Calculated properties

compound & symmetry & case & method & remark & substitution energy [eV] \\
\hline
Y-Au-In compound Y$_2$AuIn$_8$ & Cmmm & substitutional lanthanum on the yttrium site ($\mathrm{La_{Y}}$), 1 in 6 & HSE06 & doubtful: it includes the strain energy of another functional's geometry & -0.39 \\
Y2CdGe2 & P4/mbm & Hg substituting for Cd, 1 in 6 & r2SCAN+SOC & - & 0.10 \\
Mg3V2O8 & R-3m & Sn substituting for V, 1 in 4 & PBEsol & - & 5.85 \\
Nb-Pt-Al compound Nb$_6$PtAl & Pm$\bar{3}$ & substitutional gallium on the aluminum site ($\mathrm{Ga_{Al}}$), 1 in 4 & r2SCAN & - & 0.04 \\
Al$_2$Ga$_4$P$_3$Sb$_3$ & Cm & substitutional indium on the aluminum site ($\mathrm{In_{Al}}$) (next to 2 P and 2 Sb), 1 in 6 & r2SCAN+SOC & - & 0.30 \\
Cr-Pt-In compound CrPt$_6$In & P4/mmm & substitutional manganese on the chromium site ($\mathrm{Mn_{Cr}}$), 1 in 4 & MACE-MPA-0 (machine-learned potential) & - & -0.47 \\
layered hexagonal MgMoN$_2$ & - & substitutional cadmium on the magnesium site ($\mathrm{Cd_{Mg}}$), 1 in 8 & SG4 & - & 4.17 \\
titanium tungsten niobium carbide Ti$_2$WNb$_2$C$_5$ & R3m & substitutional tin on the niobium site ($\mathrm{Sn_{Nb}}$) (site 2 of 2), 1 in 8 & optB88-vdW & doubtful: it includes the strain energy of another functional's geometry & 6.65 \\
B$_3$P$_2$Sb & Imm2 & substitutional gallium on the boron site ($\mathrm{Ga_{B}}$) (next to 3 P and 1 Sb), 1 in 27 & r2SCAN+rVV10 & - & 1.08 \\
manganese iron germanide MnFe$_6$Ge & P$\bar{6}$m2 & substitutional chromium on the iron site ($\mathrm{Cr_{Fe}}$) (site 2 of 2), 1 in 18 & PBEsol & doubtful & 0.27 \\
B$_4$CuO$_7$ & Cmcm & substitutional aluminum on the boron site ($\mathrm{Al_{B}}$) (site 2 of 2), 1 in 16 & r2SCAN+D3(BJ)-ATM & doubtful: it includes the strain energy of another functional's geometry & -0.30 \\
stannite Cu2CdGeSe4 & I-42m & Ga substituting for Ge, 1 in 4 & r2SCAN+rVV10 & doubtful: it includes the strain energy of another functional's geometry & -0.85 \\
copper chromium oxide CuCr$_2$O$_4$ & I4$_1$/amd & substitutional gallium on the copper site ($\mathrm{Ga_{Cu}}$), 1 in 4 & r2SCAN & - & -3.04 \\
mercury zinc selenide HgZn$_3$Se$_4$ & P3m1 & substitutional silver on the mercury site ($\mathrm{Ag_{Hg}}$), 1 in 4 & PBEsol+D3 & doubtful: it includes the strain energy of another functional's geometry & 0.47 \\
Cu$_2$GeTe$_4$Zn & I$\bar{4}$2m & substitutional silicon on the tellurium site ($\mathrm{Si_{Te}}$), 1 in 16 & vdW-DF-cx & doubtful: it includes the strain energy of another functional's geometry & 1.44 \\
gallium phosphide GaP & P4$_2$/mnm & substitutional selenium on the phosphorus site ($\mathrm{Se_{P}}$), 1 in 16 & LDA & doubtful: it includes the strain energy of another functional's geometry & 0.47 \\